DFT results

Crystal, Symmetry, Case, Method, Remark, Result
zinc-blende gallium monophosphide, -, "technetium substituting for gallium, charge -1, spin 1/2, about C3v symmetry, nucleus: P with 4 Ga at 2.35 to 2.37 Å, 6.02 Å from the atom with the most spin, mean of 3 alike", r2SCAN on HSE06 geometries, the isotropic part lacks core polarization, ³¹P isotropic hyperfine interaction a_iso 90.6 MHz; ³¹P anisotropic hyperfine coupling constant b (A∥ = a + 2b) 5.67 MHz
rhenium (Re), P63/mmc, "free-standing (0001) slab, 1.34 nm thick,, 6 atomic layers, 300 K, current along [1-100]", RPBE on rescaled r2SCAN geometries, not checked against measurements, Sharvin conductance per width GSh/W at a Fermi-level offset of -0.2 eV 24.7 G₀/nm; Sharvin conductance per width GSh/W at a Fermi-level offset of -0.1 eV 22.5 G₀/nm; Sharvin conductance per width GSh/W at a Fermi-level offset of +0.1 eV 18.3 G₀/nm; Sharvin conductance per width GSh/W at a Fermi-level offset of +0.2 eV 16.3 G₀/nm
the reactant complex of the gas-phase protolysis Ru(Me-amd)2(CO)2 + H2O2 → Ru(Me-amd)(OOH)(CO)2 + HMe-amd, -, "singlet; HMe-amd: N,N'-dimethylacetamidine, Me-amd: N,N'-dimethylacetamidinate", r2SCAN-D4//ωB97X-D3(BJ), not checked against measurements, enthalpy change from the free reactants at 298 K -37.9 kJ/mol
amorphous indium gallium zinc oxide with an atomic ratio of In:Ga:Zn = 10:1:1, -, "O atom (bonded to 2 In and 1 Zn; 2.71 Å from the defect) at an O vacancy holding one H (charge -1; as H on metal; the missing O was bonded to 3 In and 1 Zn; nearest metals In at 2.1 Å, In at 2.1 Å, Zn at 2.2 Å, In at 2.6 Å and Zn at 3.7 Å)", DFT (r2SCAN), "not checked against measurements; a learned potential made the glass; it may ionize in a larger cell; metals trap two of the electrons, and in HSE06 such forms are almost never as stable as charge +1; without the cell's charged background, about 0.2 eV higher per unit of positive charge; with the core hole its sign may differ", initial-state oxygen 1s core-electron binding energy minus its mean value in the film without defects -0.10 eV; initial-state chemical shift of the O 1s XPS binding energy from the same atom's defect-free value 0.14 eV
inward hopping of F at the Sc termination of ScSi(010), -, "axes c < a < b, the most weakly bound atom of an adsorbed layer of 5.2 F atoms/nm² (3 per cell), with the others left on the surface, from its most stable site up to 2.15 Å deep to that 2.15 to 4.3 Å deep", rev-vdW-DF2, "not checked against measurements; not the effective barrier, as the route passes a lower minimum that would trap the atom", "transition-state energy relative to the initial state, excluding zero-point energy 0.21 eV"
a-InGaZnO4 at a low density of 5.53 g/cm³, -, "Zn atom (bonded to 4 O; to 5 O without the defect; 3.52 Å from the defect) at two interstitial H from a split H2 (charge 0; as one H on metal and a hydroxyl; the metals nearest to either H are Zn at 1.7 Å, Zn at 1.7 Å, Zn at 2.3 Å, Ga at 2.4 Å and Ga at 2.6 Å)", LAK on r2SCAN geometries, such values missed their lab check; a learned potential made the glass, QCC C_Q for Zn-67 -22.6 MHz
perovskite SrZrO3 with 1 In substituting for Zr and 1 H interstitial per 8 formula units, -, "lowest arrangement found, stress-free, space group P1, pseudocubic axes a ≤ b ≤ c", PBEsol on r2SCAN+rVV10 geometries, not checked against measurements, average Born effective charge of Sr along the a axis 2.51 e; average Born dynamical charge of Sr along b 2.50 e; mean cc component of the Born effective charge tensor of Sr 2.47 e; average Born effective charge of Zr along the a axis 5.81 e; average Born dynamical charge of Zr along b 5.84 e; mean cc component of the Born effective charge tensor of Zr 5.73 e
4H-carborundum, -, "pair made of chlorine substituting for carbon and aluminum substituting for silicon, in its lowest form at each charge", DD-r2SCAN, not checked against measurements, "relaxation volume of the defect with charge 0 14.6 Å^3; strain derivative of the formation energy in charge state 0 under tensile biaxial strain in the (001) plane -455 meV/%; lowest slope of formation energy vs. tensile strain among defect orientations, uniaxial stress along [100], charge 0 -196 meV/%; strain derivative of the defect formation energy for uniaxial stress along [100] (tensile strain positive), charge state 0, maximum over defect orientations -151 meV/%"
cubic calcium difluoride, -, "vacant fluorine site, net spin 0 μB at charge +1 and 1 μB at charge 0", hybrid DFT (HSE06), -, generalised configuration coordinate offset ΔQ between the +1 and 0 charge states 3.60 amu^½ Å; maximum atomic displacement between charge states +1 and 0 0.24 angstrom
polar orthorhombic hafnium(IV) oxide, Pca21, "pair made of fluorine substituting for oxygen and fluorine substituting for oxygen, charge -1, spin 1/2, on the O site with 3 Hf at a mean 2.10 Å and the O site with 4 Hf at a mean 2.18 Å, about C1 symmetry, nucleus: Hf with 5 O at 2.10 to 2.21 Å and 2 F at 2.12 to 2.20 Å, 3.44 Å from the atom with the most spin", r2SCAN on HSE06 geometries, this charge is never the stable one; the electron may be partly the host's own, N↑ − N↓ in the atom's Voronoi cell 0.174 electrons
AlN(0001) with 0.75 ML OH and 0.25 ML H2O together capping every top Al atom, -, "Zr atom (bonded to 4 Cl, and to 3 O of the surface) of intact adsorbed ZrCl4, coverage 1.00 per nm²", HSE06 ΔSCF on r2SCAN+rVV10 geometries, "not checked against measurements; the slab has an unscreened polarization field; the surface is metastable, as it has a lower form; partly dissociated, with a bond stretched by over 18%; a bond of the surface opens; less sure for a transition metal in a compound", Zr 3d5/2 BE shift from Zr with 4 bonded Cl neighbors in ZrCl4 vapor -2.17 eV
zinc-blende gallium(III) antimonide, -, "gallium-on-antimony antisite, net spin 0 μB at charge 0 and 1 μB at charge -1", HISS, the spin is unsure, generalised configuration coordinate offset ΔQ between the 0 and -1 charge states 5.88 amu^½ Å; maximum atomic displacement between charge states 0 and -1 0.55 angstrom
hafnium zirconate (HfZrO4), Pc, "platinum substituting for hafnium, polar orthorhombic phase, Hf and Zr in alternate (001) planes, charge +1, spin 1/2, about C1 symmetry, nucleus: O with 1 Pt at 1.97 Å and 2 Zr at 2.06 to 2.22 Å, 2.91 Å from the atom with the most spin", PBEsol on HSE06 geometries, -, isotropic ¹⁷O HFCC -6.63 MHz; ¹⁷O anisotropic hfi parameter (A∥ − a)/2 -8.50 MHz; ¹⁷O CQ -7.58 MHz; N↑ − N↓ in the atom's Voronoi cell 0.050 electrons
amorphous indium gallium zinc oxide with an atomic ratio of In:Ga:Zn = 4:2:3, -, metal with a share of the trapped electrons at an O vacancy holding one H (charge -1; with two electrons trapped on metals), HSE06 ΔSCF on r2SCAN geometries, "not checked against measurements; a learned potential made the glass; without the cell's charged background, about 0.2 eV higher per unit of positive charge; most sites may ionize in a larger cell; some sites include a lasting rearrangement of the glass; most sites are probably less stable than at charge +1", "mean Ga 2p core-level binding-energy shift over 5 Ga sites (relative to the Ga mean in the defect-free film) -0.55 eV; minimum Ga 2p core-level binding-energy shift over 5 Ga sites (relative to the Ga mean in the defect-free film) -0.65 eV; Eb(Ga 2p, highest of 5 Ga sites) − Eb(Ga 2p, defect-free film mean) -0.24 eV; mean In 3d core-level binding-energy shift over 27 In sites (relative to the In mean in the defect-free film) -0.45 eV; minimum In 3d core-level binding-energy shift over 27 In sites (relative to the In mean in the defect-free film) -1.13 eV; Eb(In 3d, highest of 27 In sites) − Eb(In 3d, defect-free film mean) 0.19 eV"
Ca2Pt2Cd, Immm, -, RPBE, not checked against measurements, "ħ²ω_p² (Drude, E ∥ a) 29.2 eV²; ħ²ω_p² (Drude, E ∥ b) 26.0 eV²; (ħω_p,c)² 16.9 eV²"
GeSe in non-crystalline form, -, "reaction Ge-Se + HCl → Ge-Cl + H-Se of one molecule with one Ge-Se bond, at one 2.41 Å bond picked for a low transition state, with the attacked Ge bonded to 1 Se and 3 Ge, and the leaving Se to 2 Ge at an angle of 113° to the bond", transition-state theory on r2SCAN+rVV10, not checked against measurements; a learned potential made the glass; the attacked bond doesn't fully break; no tunnelling or back reaction, "log10 of the attempt frequency in s⁻¹ at 25 °C, including the zero-point energy factor 13.0; lg k at 400 °C (rate constant k in s⁻¹, reactant molecule already beside the bond) 6.5; decadic logarithm of the rate in s⁻¹, normalised per bond, with the dissolved molecules in equilibrium with 1 bar of gas at 400 °C 4.0; log10 of the attempt frequency in s⁻¹ at 400 °C, including the zero-point energy factor 12.7; lg k at 900 °C (rate constant k in s⁻¹, reactant molecule already beside the bond) 9.0; decadic logarithm of the rate in s⁻¹, normalised per bond, with the dissolved molecules in equilibrium with 1 bar of gas at 900 °C 4.9"